First-principles data

Calculations on orthorhombic CuInO₆Sn₂ (space group Pmm2) with LDA yield a net moment of 0.0 μB/atom.